First-principles data

Task: estimate the DD-PBE0 on HSE06 geometries result for vanadium incorporated on the Zr sublattice in monoclinic ZrO2 (P21/c) (charge 0, spin 1/2, about C1 symmetry, nucleus: Zr with 7 O at 2.07 to 2.28 Å, 3.31 Å from the atom with the most spin) (remark: hardly checked against measurements for such a metal; the isotropic part is numerically unsure by about 3 MHz; the isotropic part lacks core polarization).
Answer: ⁹¹Zr Fermi contact term A_iso -7.72 MHz

Task: estimate the r2SCAN on HSE06 geometries result for W incorporated on the Hf sublattice complexed with Ga incorporated on the Hf sublattice (WHf–GaHf) in HfZrO4 (Pc) (polar orthorhombic phase, Hf and Zr in alternate (001) planes, charge -1, spin 1, about C1 symmetry, nucleus: Zr with 7 O at 2.08 to 2.29 Å, 3.38 Å from the atom with the most spin) (remark: hardly checked against measurements for such a metal; the isotropic part is numerically unsure by about 3 MHz; the isotropic part lacks core polarization; in a test radical the isotropic part was over 25% off the all-electron value).
Answer: ⁹¹Zr Fermi contact term A_iso -5.45 MHz

Q: What does DD-PBE0 on HSE06 geometries give for Zr incorporated on the In sublattice complexed with Mg incorporated on the In sublattice (ZrIn–MgIn) in bixbyite In2O3 (Ia-3) (charge +1, spin 1/2, on the In site with 6 O at a mean 2.18 Å and the In site with 6 O at a mean 2.19 Å, about C1 symmetry, nucleus: Zr with 6 O at 2.05 to 2.20 Å, part of the defect, 4.98 Å from the atom with the most spin) (remark: the isotropic part is numerically unsure by about 3 MHz; the isotropic part lacks core polarization)?
A: The ⁹¹Zr Fermi contact term A_iso is -0.10 MHz.

Q: What does HSE06 hybrid DFT give for N incorporated on the O sublattice complexed with La incorporated on the Zr sublattice (NO–LaZr) in tetragonal ZrSiO4 (I41/amd) (charge 0, spin 1, about Cs symmetry, nucleus: Zr with 7 O at 2.05 to 2.30 Å and 1 N at 2.29 Å, 2.29 Å from the atom with the most spin) (remark: the ground state is unsure; the isotropic part is numerically unsure by about 3 MHz; the isotropic part lacks core polarization)?
A: The ⁹¹Zr Fermi contact term A_iso is 9.95 MHz.

Q: What does HSE06 hybrid DFT give for Zr on Al's site next to interstitial H in alpha-Al2O3 (R-3c) (charge -2, spin 1, about C3 symmetry, nucleus: Zr with 1 H at 1.78 Å and 6 O at 2.15 to 2.26 Å, part of the defect and with the most spin) (remark: hardly checked against measurements for such a metal; much of the isotropic part may be the PAW potential's error; the isotropic part is numerically unsure by about 3 MHz; the orbital term is left out, and may be large; the isotropic part lacks core polarization)?
A: The ⁹¹Zr Fermi contact term A_iso is 117 MHz.

Task: estimate the DD-PBE0 on HSE06 geometries result for an O interstitial complexed with Zr incorporated on the Ga sublattice (O_i–Zr_Ga) in beta-Ga2O3 (C2/m) (charge 0, spin 1/2, on the Ga site with 6 O at a mean 2.00 Å, about C1 symmetry, nucleus: Zr with 7 O at 2.05 to 2.24 Å, part of the defect, 2.08 Å from the atom with the most spin) (remark: this charge is never the stable one; the isotropic part is numerically unsure by about 3 MHz; the isotropic part lacks core polarization).
Answer: ⁹¹Zr Fermi contact term A_iso 16.2 MHz